{"formula": "1.4×10²¹ cm⁻³ C-doped GaAlAs2 (P-4m2 host, Al-site dopant fraction 12.5%)", "case": "ordered alloy, periodic array of neutral dopants, at the undoped r2SCAN lattice, no spin-orbit coupling", "xc": "HSE06 on r²SCAN geometries", "remark": "not checked against measurements", "calculated EC − EV of the undoped host [eV]": 1.824, "calculated doped-minus-undoped band gap difference using the host-like band edges [eV]": -0.113}
{"formula": "H/Si(001)-(2×1) (fully covered apart from the reacting sites)", "case": "band of the antisymmetric deformation of SiH3 bonded to Si (mixed with the antisymmetric deformation of SiH3 bonded to Ge; 2 modes per cell) at the reacting site after the step Si2H6(g) → SiH3* + SiH3* (at the two atoms of one dimer (bare Si and bare Ge)), 2.4 nm² cell", "xc": "r²SCAN+rVV10", "remark": "not checked against measurements; the product may have lower forms", "infrared band strength per cell for out-of-plane polarisation [km/mol]": 3.4}
{"formula": "Ru(0001) with one hcp-bound O atom per four top-layer Ru atoms (2×2 periodicity)", "case": "Al atom (bonded to C and 2 Cl, and to O of the surface) of intact adsorbed AlMeCl2, coverage 0.99 per nm²", "xc": "r²SCAN on r²SCAN+rVV10 geometries", "Q_Bader of Al (ground state) [e]": 2.35, "Bader charge of Al with the core hole (hole charge included) [e]": 2.45, "screening electrons gained by the adsorbate with the core hole (Bader count, which overstates charge transfer)": 0.50}
{"formula": "MgAl2O4 spinel", "sg": "Fd-3m, No. 227", "case": "point defect Y(Mg), with the pure elements as reservoirs", "xc": "r²SCAN with HSE06 band edges", "remark": "not checked against measurements", "energy of defect formation with the Fermi level at the gap centre [eV]": -0.52, "preferred defect charge q with the electron chemical potential at mid-gap [e]": 1}